Simulation summary

[DFT (r2SCAN)] Rh6In5Ga [Cmmm]: electric field gradient Vzz at Ga = -0.96 ×10²¹ V/m², η of the EFG at Ga = 0.51, magnitude of CQ(Ga) = 3.98 MHz, highest NQR transition frequency for Ga = 2.07 MHz